First-principles data

At the DFT (PBEsol) level, UNiC₂ in P4/nmm shows an average volume per atom of 10.8 Å³ per atom.
According to r²SCAN+D3(BJ)-ATM, C20H14N2 in P-1 (at 3 GPa) has a conduction-band effective mass of 2.21 m_0.
At the HSE06 hybrid DFT level, Hf₃Pt₂NiGe₃ in P3m1 shows a heat of formation of -1.03 eV per atom.
At the r²SCAN+rVV10 level, NbS₂ in R3̄m (uniaxial strain ε = -3% along [112̄0]) shows an electronic density of states near the Fermi level (within about 0.2 eV) of 0.555 states/eV per atom, an average band velocity magnitude at E_F of 4.728 10⁵ m/s, an elastic strain energy of 8.255 meV/atom and a uniaxial stress (tension positive) of -4.607 GPa.
According to DFT (PBEsol), CoIrPt₄Al₈ in C2/m (-2.4% biaxial strain in (010), no Poisson relaxation) has an electronic density of states near the Fermi level (within about 0.4 eV) of 0.185 states/eV per atom, an elastic strain energy of 23.38 meV/atom and a mean in-plane stress (negative in compression) of -11.22 GPa.
According to r2SCAN meta-GGA, RhIn2 in I4/mcm has a heat of formation of -0.41 eV per atom.
At the SevenNet-0 (machine-learned potential) level, Y₃C₂ in R3̄m shows a polycrystalline shear modulus in the Voigt-Reuss-Hill approximation of 25.86 GPa, a VRH Young's modulus of 68.65 GPa, a stiffness matrix element C11 of 147.5 GPa, a stiffness matrix element C12 of 49.28 GPa, a stiffness matrix element C13 of 35.85 GPa and a stiffness matrix element C33 of 84.59 GPa.
At the DFT (PBEsol) level, CrRh₆Pt in P4/mmm shows an electronic density of states near the Fermi level (within about 0.2 eV) of 1.161 states/eV per atom, a DOS spin polarization near E_F of 9.99 %, a polycrystalline shear modulus in the Voigt-Reuss-Hill approximation of 164.0 GPa, a VRH Young's modulus of 412.3 GPa, a stiffness matrix element C11 of 443.6 GPa and a stiffness matrix element C12 of 217.4 GPa.
According to LMBJ, BeHg₂SSe₂ in Imm2 has a conduction-band effective mass of 0.13 m_0.
According to SevenNet-0 (machine-learned potential), YB₁₂ in Fm3̄m has a heat of formation of -0.29 eV per atom.
According to CAM-B3LYP, Y₂H₂BrI₃ in P3̄m1 (ordered, space group P3̄m1, 20% unlike pairs) (remark: doubtful: it includes the strain energy of another functional's geometry) has a relative energy vs. the P3m1 ordering with 20% heteroatomic pairs of 0.068 meV/atom.
According to rVV10, C₁₂H₃₆Br₂P₄Tc in I4̄2m (external pressure of 3 GPa) has an electronic density of states near the Fermi level (within about 0.4 eV) of 0.057 states/eV per atom, a DOS spin polarization near E_F of -80.66 % and a highest spin moment of any atom of 0.673 Bohr magnetons.